MgZnSe2 [P3m1]
functional: GGA-PBEsol
Θ_D (elastic): 245.6 K

HfSiC2 [P3m1]
functional: GGA-PBEsol
Θ_D (elastic): 416.4 K

NiAs-type nickel bismuthide
functional: GGA-PBEsol
Θ_D (elastic): 242.0 K

Ti2CuAl [#156]
functional: GGA-PBEsol
Θ_D (elastic): 433.1 K